First-principles data

* gas-phase dissociative ionization e⁻ + TiCl3(NHMe) → TiCl2(NHMe) + Cl⁺ + 2 e⁻: r²SCAN-D4//ωB97X-D3(BJ) (remark: not checked against measurements) thermochemical threshold at 0 K 17.38 eV
* monoclinic HfO2, Ca substitutional on Hf next to a Si substitutional on Hf, charge -2, C1 symmetry, local vibrational mode: the 2nd highest of 2: PBEsol at r²SCAN's lattice (remark: its lab check passed, but had no case like this; the structure may be metastable in r2SCAN) harmonic wavenumber 843 cm^-1
* Sc(CH3C(CH2)CH3)Cl2 surface species on the Al/Sc-terminated (111) facet of Al3Sc: r²SCAN+rVV10//rev-vdW-DF2 (remark: the same calculation in rev-vdW-DF2 missed its lab check) formation energy taking Sc(s), CH4(g), HCl(g) and H2(g) as the reference states -2.63 eV
* unsupported 6-cation-layer HfO2 (001) slab cleaved from the monoclinic P21/c phase, 2×1 cell, bare, doped with 2 Al for Hf and 1 O vacancy per 53 Å² cell, dopants in the second cation layer: r²SCAN+rVV10 (remark: not checked against measurements) solution energy relative to corundum and monoclinic HfO2 1.090 eV per Al, change in vacuum-level discontinuity on dopant incorporation (surface near the dopants minus remote surface) -0.11 eV
* surface step Ta(C2H5)I4* + H* ⟶ TaI4* + C2H6* on Al3Ta(110) terminated by Al: RPBE//rev-vdW-DF2 barrier height from the separately adsorbed reactants 0.60 eV
* Cl_O in low-density a-InGaZnO4 (5.53 g/cm³), at an O site originally bonded to Ga at 1.86 Å, Zn at 1.94 Å, In at 2.32 Å, In at 2.40 Å: DD-PBE0 (remark: a learned potential made the glass; not checked against measurements; one site in one model; the ion has left its site, so it's more like an interstitial near a neutral vacancy; includes a lasting rearrangement of the glass; a lower form of another sort isn't counted) trap depth E_c − E_t (−1/+1) 0.22 eV
* low quartz (SiO2), Nb substitutional on Si: r²SCAN with HSE06 band edges (remark: such peaks were too low in GaN; this method missed its lab check on levels) PL peak position for radiative hole capture by the 0 charge state 3.28 eV
* amorphous indium gallium zinc oxide with an atomic ratio of In:Ga:Zn = 3:1:1, O atom (bonded to 2 In and 2 Zn; 2.70 Å from the defect) at an O vacancy (charge +2; the missing O was bonded to 2 In and 1 Zn; nearest metals In at 2.6 Å, In at 2.6 Å, Zn at 2.9 Å, Ga at 3.1 Å and In at 3.5 Å): DFT-r2SCAN (remark: such values missed their lab check; a learned potential made the glass; includes a lasting rearrangement of the glass) ¹⁷O quadrupolar coupling constant C_Q 3.04 MHz, EFG asymmetry parameter η 0.19